HSbSe2 in C2/m; ωB97X; strong-absorption onset (α = 10 μm⁻¹): 6.076 eV; reflectance at 589 nm: 16.95 %; n at 589 nm: 2.400; 589 nm extinction coefficient: 0.000; n at 193 nm: 3.548; 193 nm extinction coefficient: 0.239
orthorhombic BPH5Br in Cmc21, #36; HSE12; strong-absorption onset (α = 10 μm⁻¹): 6.809 eV; reflectance at 589 nm: 6.801 %; n at 589 nm: 1.706; 589 nm extinction coefficient: 0.000; n at 193 nm: 2.133; 193 nm extinction coefficient: 0.002
Na2HCl in P4/mmm; SCAN; strong-absorption onset (α = 10 μm⁻¹): 4.901 eV; reflectance at 589 nm: 6.364 %; n at 589 nm: 1.675; 589 nm extinction coefficient: 0.000; n at 193 nm: 1.626; 193 nm extinction coefficient: 0.908
cubic SrTiO3 in Pm-3m, #221; r2SCAN meta-GGA; strong-absorption onset (α = 10 μm⁻¹): 3.065 eV; n at 589 nm: 2.542; 589 nm extinction coefficient: 0.000; n at 193 nm: 1.637 [expt.: refractive index = 2.49 (average index)]
tetragonal Pb4GeS5 in I4, #79; HSE06 hybrid DFT; strong-absorption onset (α = 10 μm⁻¹): 1.913 eV; reflectance at 589 nm: 41.81 %; n at 589 nm: 4.533; 589 nm extinction coefficient: 0.739; n at 193 nm: 1.020; 193 nm extinction coefficient: 1.926
tetragonal Yb4As2O in I4/mmm, #139; vdW-DF2; strong-absorption onset (α = 10 μm⁻¹): 1.686 eV; reflectance at 589 nm: 31.83 %; n at 589 nm: 3.404; 589 nm extinction coefficient: 0.762; n at 193 nm: 1.272; 193 nm extinction coefficient: 1.654
HfSn2PtS8 in P3m1, +3.6% biaxial strain in the (0001) plane, other dimensions held; evGW0@PBEsol; strong-absorption onset (α = 10 μm⁻¹): 2.220 eV; reflectance at 589 nm: 30.82 %; n at 589 nm: 3.480; 589 nm extinction coefficient: 0.231; n at 193 nm: 2.495; 193 nm extinction coefficient: 1.835
rhombohedral CdSnO3 in R-3c, #167, (0001) in-plane biaxial strain of -1%; HSE06 hybrid DFT; strong-absorption onset (α = 10 μm⁻¹): 4.034 eV; reflectance at 589 nm: 11.45 %; n at 589 nm: 2.023; 589 nm extinction coefficient: 0.000; n at 193 nm: 2.186; 193 nm extinction coefficient: 0.429
tetragonal BeCaO2 in I-42d, #122; HSE06 hybrid DFT; strong-absorption onset (α = 10 μm⁻¹): 7.415 eV; reflectance at 589 nm: 7.814 %; n at 589 nm: 1.776; 589 nm extinction coefficient: 0.000; n at 193 nm: 2.062; 193 nm extinction coefficient: 0.000
stannite-type Cu2HgSnS4, under 2 GPa; r2SCAN meta-GGA; strong-absorption onset (α = 10 μm⁻¹): 1.490 eV; reflectance at 589 nm: 27.14 %; n at 589 nm: 2.822; 589 nm extinction coefficient: 0.940; n at 193 nm: 2.219; 193 nm extinction coefficient: 1.577
orthorhombic K2Li4SbAs in Pmm2, #25, (001) in-plane biaxial strain of +2.25%; r2SCAN meta-GGA; strong-absorption onset (α = 10 μm⁻¹): 2.478 eV; reflectance at 589 nm: 24.93 %; n at 589 nm: 2.987; n at 193 nm: 0.880; 193 nm extinction coefficient: 1.474
monoclinic TiGeO4 in C2/m, #12, C2/m atomic arrangement with 75% mixed pairs; HSE06 hybrid DFT; strong-absorption onset (α = 10 μm⁻¹): 4.824 eV; reflectance at 589 nm: 12.88 %; n at 589 nm: 2.119; 589 nm extinction coefficient: 0.000; n at 193 nm: 2.099; 193 nm extinction coefficient: 0.950
monoclinic BaP3 in P21/c, #14; HSE06 hybrid DFT; strong-absorption onset (α = 10 μm⁻¹): 2.493 eV; reflectance at 589 nm: 30.35 %; n at 589 nm: 3.453; 589 nm extinction coefficient: 0.002; n at 193 nm: 2.078; 193 nm extinction coefficient: 2.014
monoclinic Y6ScInN8 in P2/m, #10; r2SCAN meta-GGA; strong-absorption onset (α = 10 μm⁻¹): 1.796 eV; reflectance at 589 nm: 28.58 %; n at 589 nm: 3.107; 589 nm extinction coefficient: 0.731; n at 193 nm: 2.452; 193 nm extinction coefficient: 1.403
ScB4N5 in Imm2; mTASK; strong-absorption onset (α = 10 μm⁻¹): 4.840 eV; reflectance at 589 nm: 15.68 %; n at 589 nm: 2.308; 589 nm extinction coefficient: 0.072; n at 193 nm: 2.856; 193 nm extinction coefficient: 0.555
orthorhombic ZnHF in Pmn21, #31; GW (G₀W₀@PBE); strong-absorption onset (α = 10 μm⁻¹): 4.928 eV; reflectance at 589 nm: 9.802 %; n at 589 nm: 1.912; 589 nm extinction coefficient: 0.000; n at 193 nm: 1.421; 193 nm extinction coefficient: 1.247
rock salt MgTe, under uniaxial strain of -0.5% in the [001] direction; r2SCAN meta-GGA; strong-absorption onset (α = 10 μm⁻¹): 3.012 eV; reflectance at 589 nm: 26.10 %; n at 589 nm: 3.089; 589 nm extinction coefficient: 0.000; n at 193 nm: 1.710; 193 nm extinction coefficient: 2.780
cubic Cs2AgRhCl6 in Fm-3m, #225; HSE06 hybrid DFT; strong-absorption onset (α = 10 μm⁻¹): 3.506 eV; reflectance at 589 nm: 14.22 %; n at 589 nm: 2.211; 589 nm extinction coefficient: 0.000; n at 193 nm: 1.652; 193 nm extinction coefficient: 0.479
orthorhombic AlBiSe in Pnma, #62; evGW0@PBEsol; strong-absorption onset (α = 10 μm⁻¹): 2.476 eV; reflectance at 589 nm: 33.06 %; n at 193 nm: 1.422; 193 nm extinction coefficient: 2.131
CaSnN2 in P4/nmm; HSE06 hybrid DFT; strong-absorption onset (α = 10 μm⁻¹): 3.412 eV; reflectance at 589 nm: 17.51 %; n at 589 nm: 2.439; 589 nm extinction coefficient: 0.000; n at 193 nm: 2.322; 193 nm extinction coefficient: 1.134
4H-SnS2, under uniaxial strain of +2% in the [11-20] direction; rev-vdW-DF2; strong-absorption onset (α = 10 μm⁻¹): 1.999 eV; reflectance at 589 nm: 32.96 %; n at 589 nm: 3.598; 589 nm extinction coefficient: 0.573; n at 193 nm: 1.774; 193 nm extinction coefficient: 2.742 [expt.: unstrained SnS2 (P-3m1): refractive index = 2.16 (along c)]
cubic RbVBr6 in F-43m, #216, with the lattice vectors of CsVBr6; r2SCAN meta-GGA; strong-absorption onset (α = 10 μm⁻¹): 1.050 eV; reflectance at 589 nm: 5.359 %; n at 589 nm: 0.949; 589 nm extinction coefficient: 0.461; n at 193 nm: 1.489; 193 nm extinction coefficient: 0.088
SiS2 in I4/mcm; SCAN+rVV10; strong-absorption onset (α = 10 μm⁻¹): 4.567 eV; reflectance at 589 nm: 13.80 %; n at 589 nm: 2.182; 589 nm extinction coefficient: 0.000; n at 193 nm: 2.244; 193 nm extinction coefficient: 1.347
rhombohedral TlAgMnSnI6 in R3, #146; r2SCAN meta-GGA; strong-absorption onset (α = 10 μm⁻¹): 2.477 eV; reflectance at 589 nm: 24.09 %; n at 589 nm: 2.928; 589 nm extinction coefficient: 0.001; n at 193 nm: 1.539; 193 nm extinction coefficient: 1.222
rhombohedral Sn4SO7 in R3, #146; revTPSS; strong-absorption onset (α = 10 μm⁻¹): 2.899 eV; reflectance at 589 nm: 19.74 %; n at 589 nm: 2.562; 589 nm extinction coefficient: 0.285; n at 193 nm: 2.413; 193 nm extinction coefficient: 0.976
orthorhombic Zr2N2Te in Immm, #71, (001) in-plane biaxial strain of +1%; SOGGA11; strong-absorption onset (α = 10 μm⁻¹): 2.327 eV; reflectance at 589 nm: 35.01 %; n at 589 nm: 3.890; 589 nm extinction coefficient: 0.174; n at 193 nm: 2.249; 193 nm extinction coefficient: 1.620
Ni2In-type SrF2, under 3 GPa; B3LYP; strong-absorption onset (α = 10 μm⁻¹): 9.818 eV; reflectance at 589 nm: 4.331 %; n at 589 nm: 1.526; 589 nm extinction coefficient: 0.000; n at 193 nm: 1.606; 193 nm extinction coefficient: 0.000 [expt.: SrF2 (Fm-3m) at ambient pressure: refractive index = 1.438 (at 589 nm, 298 K)]
monoclinic Na4Y2ScInS8 in C2/m, #12, +3% equibiaxial strain in (100), other strain components zero; HSE06 hybrid DFT; strong-absorption onset (α = 10 μm⁻¹): 3.462 eV; reflectance at 589 nm: 17.68 %; n at 589 nm: 2.451; 589 nm extinction coefficient: 0.007; n at 193 nm: 2.555; 193 nm extinction coefficient: 1.439
tetragonal K2MgCl2I2 in I4/mmm, #139, under 0.5 GPa; HSE06 hybrid DFT; strong-absorption onset (α = 10 μm⁻¹): 6.026 eV; reflectance at 589 nm: 7.916 %; n at 589 nm: 1.783; 589 nm extinction coefficient: 0.000; n at 193 nm: 2.367; 193 nm extinction coefficient: 0.223
tetragonal BeZnSi2As4 in I-42m, #121; DFT (PBEsol); strong-absorption onset (α = 10 μm⁻¹): 1.911 eV; reflectance at 589 nm: 36.72 %; n at 589 nm: 3.971; 589 nm extinction coefficient: 0.625; n at 193 nm: 1.300; 193 nm extinction coefficient: 2.685
monoclinic ordered Ga0.4Al0.6P in Cm, #8, +1.5% strain along [100], no Poisson relaxation; r2SCAN meta-GGA; strong-absorption onset (α = 10 μm⁻¹): 3.379 eV; reflectance at 589 nm: 27.10 %; n at 589 nm: 3.171; 589 nm extinction coefficient: 0.000; n at 193 nm: 1.546; 193 nm extinction coefficient: 3.023
hexagonal CsRbLa2O4 in P-6m2, #187, under uniaxial strain of -1% in the [1-100] direction; r2SCAN meta-GGA; strong-absorption onset (α = 10 μm⁻¹): 4.636 eV; reflectance at 589 nm: 11.17 %; n at 589 nm: 2.004; 589 nm extinction coefficient: 0.000; n at 193 nm: 2.262; 193 nm extinction coefficient: 0.830